## amorphous InGaZnO₄ cooled from the melt at 3 K/ps, O atom (bonded to 2 In and 2 Ga; 3.59 Å from the defect) at interstitial H (charge -1; as H on metal; nearest metals Ga at 1.7 Å, Zn at 1.9 Å, Ga at 2.4 Å, Ga at 2.6 Å and Ga at 3.2 Å)
LAK on r2SCAN geometries results
remark: such values missed their lab check; a learned potential made the glass; usually not the lowest form at this charge
¹⁷O quadrupolar coupling constant C_Q: -3.56 MHz